{"formula": "clean NiSi(010) (Pnma setting, b the shortest axis)", "case": "surface Si atom (bonded to 4 Ni and Si, and to F and W of the adsorbate; 0.2 Å above the adsorbate-free surface's top heavy atom) beside intact adsorbed WF6, surface coverage 0.89 nm⁻²", "xc": "r2SCAN+rVV10", "remark": "the thin slab distorts; the surface is metastable, as it has a lower form; partly dissociated, with a bond stretched by over 18%; at best metastable, as a reacted form is lower", "shortest Si-Ni bond distance [Å]": 2.32, "Si-Ni bond length (max) [Å]": 2.49, "bonded Si–Si distance [Å]": 2.49, "bond length between surface Si and adsorbate F [Å]": 1.83, "bond length between surface Si and adsorbate W [Å]": 2.61}